Computed values

Task: estimate the PBEsol + Landauer transport result for Mn at the symmetric Σ9 (221)[1-10] tilt GB in Rh (fcc) (substituted for Rh, areal solute concentration 2.31 atoms/nm²) (remark: the same calculation in r2SCAN missed its lab check on pure metals' clean boundaries; what a magnetic solute adds depends strongly on the functional; may not be converged).
Answer: specific resistance of one spin channel alone (spin up) 0.863 fΩ m² and specific resistance of one spin channel alone (spin down) 1.04 fΩ m²

Task: estimate the PBEsol + Landauer transport result for the L10 TiAl(101) / 7 atomic planes of N-terminated rock-salt TiN(111) / L10 TiAl(101) junction (bottom to top, 2:4:2 surface-cell matching, strain up to 4%, close-packed rows parallel, leads aligned) (remark: the same calculation in r2SCAN missed its lab check on sharp joins of pure metals; an idealized interface; its magnetic state is unsure).
Answer: specific resistance of one spin channel alone (spin up) 4.12 fΩ m² and specific resistance of one spin channel alone (spin down) 4.11 fΩ m²